Simulation summary

| formula | space group | theory | result |
|---|---|---|---|
| ScPd9Al2 | No. 123 | DFT-r2SCAN | electric field gradient Vzz at Sc 0.10 ×10²¹ V/m²; electric field gradient asymmetry η at the scandium nucleus 0.00; Sc quadrupolar coupling constant CQ (absolute value) 0.511 MHz; highest NQR transition frequency for Sc 0.110 MHz; electric field gradient Vzz at Al -0.10 ×10²¹ V/m²; electric field gradient asymmetry η at the aluminum nucleus 0.00 |
| AgZnGaS3 | Cm | GW (G0W0 from r2SCAN) | calculated bandgap energy 2.1 eV |
| KAmSiS4 | No. 4 | r2SCAN+rVV10 | heat of formation -1.5 eV per atom |
| C22H24N2O6 | No. 2 | r2SCAN+rVV10 | C 2p orbital occupancy per atom 2.7; centroid of the occupied C 2p PDOS (E_VBM = 0) -5.24 eV; H 1s orbital occupancy per atom 0.7; centroid of the occupied H 1s PDOS (E_VBM = 0) -5.22 eV; O 2p orbital occupancy per atom 4.6; centroid of the occupied O 2p PDOS (E_VBM = 0) -4.35 eV |
| CaZr2Pt2 | No. 139 | DFT-r2SCAN | electric field gradient Vzz at Ca 1.38 ×10²¹ V/m²; electric field gradient asymmetry η at the calcium nucleus 0.00; Ca quadrupolar coupling constant CQ (absolute value) 1.36 MHz; highest NQR transition frequency for Ca 0.292 MHz; electric field gradient Vzz at Zr 8.66 ×10²¹ V/m²; electric field gradient asymmetry η at the zirconium nucleus 0.00 |
| HgMnSe2 | No. 166 | r2SCAN+rVV10 | density of states at the Fermi level with spin-orbit coupling 0.17 per eV per atom |
| Ba5Sr2Nb3O15 | No. 79 | DFT-HSE06 | calculated bandgap energy 0.1 eV |
| Ti4SnSe8 | R-3m | DFT-r2SCAN | G 27.0 GPa; modulus of elasticity in tension 65.5 GPa; Poisson's ratio σ 0.21; ρ_calc 4.91 g cm⁻³; hydrostatic bulk modulus 35.4 GPa; universal anisotropy factor AU 1.3 |